Crystal  Symmetry  System  Functional  Mean outward shift of the defect site's first shell of neighbours [Å]  Largest shift of a host atom [Å]
RuIr  P4/mmm, #123  neutral vacancy on the iridium sublattice, simulation box of 32 atoms  GGA-PBEsol  -0.025  0.034
Ir4SiGe3  R3  neutral Ir-on-Ge antisite, 32-atom cell  r²SCAN  -0.025  0.600
Si2CGe  P-4m2, #115  neutral vacancy on the germanium sublattice, simulation box of 32 atoms  GGA-PBE  -0.254  0.457
Si4GeC3  P-43m  neutral Si-on-Ge antisite, 32-atom cell  GGA-PBEsol  -0.018  0.018